First-principles data

At the r2SCAN+rVV10 level, a (110) slab of tetragonal AlInSb2 (No. 122) (terminated by Sb over InAl) shows an outward relaxation of surface Sb atoms relative to the slab center of 0.28 Å.
According to r2SCAN with HSE06 band edges, a B-for-Ge substitution (B_Ge) in tetragonal GeSi3 (No. 115) has a (0/−) thermodynamic transition level above the valence band edge of 0.03 eV and a (0/−) thermodynamic transition level below the conduction band edge of 0.90 eV.
At the HSE06 hybrid DFT level, the O–O complex (O_N–O_N) in β-N4Si3 shows a pairing energy (positive = bound) for Fermi level at the valence band maximum of -0.54 eV and a pairing energy (positive = bound) for Fermi level in the middle of the gap of -0.54 eV.
According to r2SCAN meta-GGA, the (112) surface of RhIr3 (I4/mmm) (ending in RhIr3 over RhIr3) has an azimuthally averaged tensile surface stress of 4.3 N/m.